Calculated properties

According to PBEsol, Si: silicon with 2 B and 1 N added, and 2 Si removed, in charge state −1, structure 8953de has an energy change from the start of -0.39 eV.
According to DFT (r2SCAN), HfO2: the (−111) surface of monoclinic HfO2 with 1 N, 1 O and 2 H added, structure 43c9a4 has an energy change from the start of -5.37 eV.